DFT results

r2SCAN on HSE06 geometries gives Cu at the Si position (Cu_Si) in 3C-carborundum (space group F-43m) (3C polytype, charge -1, spin 1, about C3v symmetry, nucleus: C with 4 Si at 1.87 to 1.90 Å, 4.8 Å from the atom with the most spin, mean of 3 alike) a site spin magnetisation (Voronoi-cell integration) of 0.018 electrons.